{"formula": "SrSnHfTiO6", "sg": "F-43m, no. 216", "xc": "PBEsol", "ΔHf [eV per atom]": -2.90}
{"formula": "Mg2Zn2S3Se", "sg": "P3m1", "xc": "PET-OMat-S (machine-learned potential)", "ΔHf [eV per atom]": -1.05}
{"formula": "Cd3SiGe2N6", "sg": "C2/m, no. 12", "xc": "LDA", "ΔHf [eV per atom]": -0.11}
{"formula": "HfWSi4", "sg": "F222, no. 22", "xc": "SCAN", "remark": "doubtful: it includes the strain energy of another functional's geometry", "ΔHf [eV per atom]": -0.29}
{"formula": "KYS2", "sg": "R-3m, no. 166", "xc": "TPSS", "ΔHf [eV per atom]": -1.99}
{"formula": "PbSnCTe", "sg": "R3m, no. 160", "xc": "MACE-MPA-0 (machine-learned potential)", "remark": "doubtful: it includes the strain energy of another functional's geometry", "ΔHf [eV per atom]": 0.65}
{"formula": "Sb2Se3 (antimony triselenide)", "sg": "C2/m, no. 12", "measured": "Sb2Se3 (Pnma): formation enthalpy -128.7 kJ/mol (298.15 K, weighted average of two determinations, calorimetry)", "xc": "LDA", "remark": "doubtful: it includes the strain energy of another functional's geometry", "ΔHf [eV per atom]": -0.21}
{"formula": "HfVSi2", "sg": "Pmmm", "xc": "r2SCAN", "ΔHf [eV per atom]": -0.31}
{"formula": "MgNa2SnSe4", "sg": "C2/m, no. 12", "xc": "PET-OMAD-S (machine-learned potential)", "ΔHf [eV per atom]": -0.91}
{"formula": "Ni2OSCl2", "sg": "Pmm2, no. 25", "xc": "rev-vdW-DF2", "ΔHf [eV per atom]": -0.61}
{"formula": "Fe3CoNi2", "sg": "P3m1, no. 156", "xc": "PBEsol", "ΔHf [eV per atom]": 0.06}
{"formula": "WMoS2Te2", "sg": "P-6m2", "xc": "optB88-vdW", "ΔHf [eV per atom]": -0.43}
{"formula": "HfTa2C3", "sg": "P-3m1, no. 164", "xc": "PBE", "ΔHf [eV per atom]": -0.79}
{"formula": "ZrNbSe4", "sg": "P-3m1, no. 164", "xc": "PBE+D3(BJ)", "ΔHf [eV per atom]": -1.05}
{"formula": "CsY2CuS4", "sg": "Cmcm", "xc": "r2SCAN+rVV10", "ΔHf [eV per atom]": -2.00}
{"formula": "B4N3Sb", "sg": "P3m1, no. 156", "xc": "PET-OMAD-S (machine-learned potential)", "ΔHf [eV per atom]": -0.29}
{"formula": "SnSi5", "sg": "P-6m2, no. 187", "xc": "PBEsol", "ΔHf [eV per atom]": 0.11}
{"formula": "Be2TeS", "sg": "P-4m2, no. 115", "xc": "AM05", "ΔHf [eV per atom]": -0.52}
{"formula": "MnCl2", "sg": "C2/m", "measured": "MnCl2 (R-3m): formation enthalpy -482 kJ/mol (298 K)", "xc": "PET-OMat-S (machine-learned potential)", "remark": "doubtful: it includes the strain energy of another functional's geometry", "ΔHf [eV per atom]": -1.27}
{"formula": "NaBO2", "sg": "P21/c", "measured": "NaBO2 (R-3c): formation enthalpy -977 kJ/mol (298 K)", "xc": "PBEsol", "ΔHf [eV per atom]": -2.28}
{"formula": "RuPd2Ni3Si3", "sg": "Amm2, no. 38", "xc": "revTPSS", "remark": "doubtful: it includes the strain energy of another functional's geometry", "ΔHf [eV per atom]": -0.64}
{"formula": "AlIn3Sb4", "sg": "P-43m, no. 215", "xc": "WC", "ΔHf [eV per atom]": -0.09}
{"formula": "MoReSe2Te2", "sg": "P3m1", "xc": "r2SCAN+D3(BJ)", "ΔHf [eV per atom]": -0.23}
{"formula": "H12CuGeN2O6", "sg": "P-1, no. 2", "xc": "PBEsol+D3", "remark": "doubtful: it includes the strain energy of another functional's geometry", "ΔHf [eV per atom]": -0.95}
{"formula": "SiIn", "sg": "Pm-3m, no. 221", "xc": "PET-MAD-S 1.6 (machine-learned potential)", "ΔHf [eV per atom]": 0.59}
{"formula": "Zn3HgTe4", "sg": "Amm2, no. 38", "case": "ordered Imm2 structure", "xc": "PBEsol", "ΔHf [eV per atom]": -0.32}
{"formula": "Ga6AsSb5", "sg": "P3m1, no. 156", "xc": "r2SCAN", "remark": "doubtful: it includes the strain energy of another functional's geometry", "ΔHf [eV per atom]": -0.24}
{"formula": "MoPdGe", "sg": "P-62m", "xc": "PBEsol", "remark": "doubtful: it includes the strain energy of another functional's geometry", "ΔHf [eV per atom]": -0.15}
{"formula": "InGaAlP3", "sg": "Cc, no. 9", "xc": "LDA", "remark": "doubtful: it includes the strain energy of another functional's geometry", "ΔHf [eV per atom]": -0.39}
{"formula": "MoN (molybdenum mononitride)", "sg": "P63/mmc, no. 194", "measured": "MoN (phase not stated): formation enthalpy -17 kcal/mol", "xc": "PET-OMAD-S (machine-learned potential)", "ΔHf [eV per atom]": -0.61}
{"formula": "Al2BP3", "sg": "C2221, no. 20", "case": "ordered C2221 structure", "xc": "PET-OMAD-S (machine-learned potential)", "ΔHf [eV per atom]": -0.39}
{"formula": "CsCl-type CaHg", "measured": "formation enthalpy -114 kJ/mol (298 K, Knudsen effusion mass spectrometry)", "xc": "SevenNet-l3i5 (machine-learned potential)", "ΔHf [eV per atom]": -0.56}